Li7AgMg48Sc8O64 in I4/mmm, #139
functional: r2SCAN
crystallographic density Dx: 3.72 g/cc
E_hull (compound itself excluded from the hull): 40 meV/atom
crystal binding energy relative to isolated atoms: 5.41 eV/atom

Sc3CuGa2 in Cmcm, #63
functional: r2SCAN
crystallographic density Dx: 4.96 g/cc
E_hull (compound itself excluded from the hull): 62 meV/atom
crystal binding energy relative to isolated atoms: 4.12 eV/atom
total density of states (TDOS) at EF: 0.65 per eV per atom

cesium hexafluorohafnate in P-3m1, #164
functional: r2SCAN
crystallographic density Dx: 5.27 g/cc
E_hull (compound itself excluded from the hull): -43 meV/atom
crystal binding energy relative to isolated atoms: 5.17 eV/atom

Hg15Cd16MoO16Se16 in P1
functional: r2SCAN
crystallographic density Dx: 7.76 g/cc
E_hull (compound itself excluded from the hull): 198 meV/atom
crystal binding energy relative to isolated atoms: 2.44 eV/atom
total density of states (TDOS) at EF: 0.04 per eV per atom

VCrSi4 in P2, #3
functional: r2SCAN
crystallographic density Dx: 4.93 g/cc
E_hull (compound itself excluded from the hull): 23 meV/atom
crystal binding energy relative to isolated atoms: 4.81 eV/atom
total density of states (TDOS) at EF: 0.28 per eV per atom

HfNiSi2 in P4/nmm, #129
functional: r2SCAN
crystallographic density Dx: 8.25 g/cc
E_hull (compound itself excluded from the hull): 89 meV/atom
crystal binding energy relative to isolated atoms: 5.71 eV/atom
total density of states (TDOS) at EF: 0.52 per eV per atom

GeSi2O6 in C2/c
functional: r2SCAN
crystallographic density Dx: 2.97 g/cc
E_hull (compound itself excluded from the hull): 42 meV/atom
crystal binding energy relative to isolated atoms: 5.94 eV/atom

Ba3Cu2O5 in Immm, #71
functional: r2SCAN
crystallographic density Dx: 6.33 g/cc
E_hull (compound itself excluded from the hull): 26 meV/atom
crystal binding energy relative to isolated atoms: 4.84 eV/atom

Ba2PdGe3 in Fmmm
functional: PBEsol
crystallographic density Dx: 6.31 g/cc
E_hull (compound itself excluded from the hull): -6 meV/atom
total density of states (TDOS) at EF: 0.56 per eV per atom

Na6Zn4O6(O2) in P-1, #2
functional: r2SCAN+rVV10
crystallographic density Dx: 3.76 g/cc
E_hull (compound itself excluded from the hull): 70 meV/atom
crystal binding energy relative to isolated atoms: 3.47 eV/atom

Sr3Nd4O9 in Cc
functional: HSE06
crystallographic density Dx: 6.61 g/cc
E_hull (compound itself excluded from the hull): 58 meV/atom

HfZr3C2 in P-3m1, no spin
functional: r2SCAN
crystallographic density Dx: 7.67 g/cc
crystal binding energy relative to isolated atoms: 7.14 eV/atom
total density of states (TDOS) at EF: 0.548 per eV per atom